When Zr3O (P-31c, #163) is calculated with vdW-DF3-opt1, the average DOS within approximately ±0.4 eV of the Fermi level is 0.573 states/eV per atom.
When N substituting for O (next to 1 Hf and 2 Nb) in HfNb2VO8 (Cmmm) (1 in 16) is calculated with r2SCAN+rVV10, the average DOS within approximately ±0.4 eV of the Fermi level is 0.216 states/eV per atom, the near-E_F spin polarization is 77.91 %, the total spin moment m_s of the cell is 4.992 Bohr magnetons and the highest spin moment of any atom is 1.846 Bohr magnetons.
We ran r²SCAN on Ir6Sc2B (Fm-3m, #225) and found that its average DOS within approximately ±0.4 eV of the Fermi level is 0.451 states/eV per atom, its shear modulus (VRH average) is 145.4 GPa, its aggregate Young's modulus Y (VRH) is 369.5 GPa, its second-order elastic constant C11 is 446.8 GPa, its second-order elastic constant C12 is 179.7 GPa and its second-order elastic constant C44 is 153.9 GPa.
We ran OFR2 on Li3Co2Ti3 (P-62m, #189) and found that its average DOS within approximately ±0.4 eV of the Fermi level is 0.764 states/eV per atom.
We ran GGA-PBEsol on tantalum substituting for hafnium in AgPd2Hf (P4/mmm, #123) (1 in 8) and found that its average DOS within approximately ±0.4 eV of the Fermi level is 0.402 states/eV per atom.
When GaZnMg6 (Fmmm, #69) is calculated with HSE12s, the average DOS within approximately ±0.4 eV of the Fermi level is 0.356 states/eV per atom.
We ran r²SCAN on palladium substituting for silver (9-fold site) in Al6Ag4Ca (P-6m2, #187) (1 in 12) and found that its average DOS within approximately ±0.4 eV of the Fermi level is 0.284 states/eV per atom.
We ran HSE06 on Zn substituting for In in RhPdCuIn (F-43m) (25% Zn) (remark: doubtful) and found that its average DOS within approximately ±0.4 eV of the Fermi level is 0.287 states/eV per atom.
We ran HSE06 on titanium substituting for platinum in L12 AlPt3 (16.7% Ti) and found that its average DOS within approximately ±0.4 eV of the Fermi level is 0.462 states/eV per atom.
We ran GGA-PBEsol on a neutral gold antisite on the silver site (next to 4 Ag, 6 Au and 2 Sn) in SnAg6Au5 (Immm, #71) (36-atom cell) and found that its average DOS within approximately ±0.4 eV of the Fermi level is 0.288 states/eV per atom.
We ran GGA-PBEsol on arsenic substituting for phosphorus (next to 2 P and 2 W) in WP4 (C2/c, #15) (1 in 24) and found that its average DOS within approximately ±0.4 eV of the Fermi level is 0.155 states/eV per atom.
We ran HSE06 on a neutral vacancy on the hafnium sublattice (site 2 of 2) in NbTiHf2N4 (I-4m2, #119) (32-atom cell) and found that its average DOS within approximately ±0.4 eV of the Fermi level is 0.273 states/eV per atom.
When C substituting for N (site 1 of 2) in Ti2NbMo3N6 (R3) (1 in 24) is calculated with GGA-PBEsol, the average DOS within approximately ±0.4 eV of the Fermi level is 0.331 states/eV per atom.
When Au4Cu3In (Fmmm) is calculated with r²SCAN, the average DOS within approximately ±0.4 eV of the Fermi level is 0.297 states/eV per atom.
We ran HSE06 on Zn6CuRuCaSr (Cm, #8) and found that its average DOS within approximately ±0.4 eV of the Fermi level is 0.353 states/eV per atom.
When cobalt substituting for manganese (next to 6 Al and 6 Mn) in γ2-Al8Mn5 (R3m, #160) (1 in 10) is calculated with r²SCAN, the average DOS within approximately ±0.4 eV of the Fermi level is 0.492 states/eV per atom, the near-E_F spin polarization is -25.77 %, the total spin moment m_s of the cell is 26.4 Bohr magnetons and the highest spin moment of any atom is 3.396 Bohr magnetons.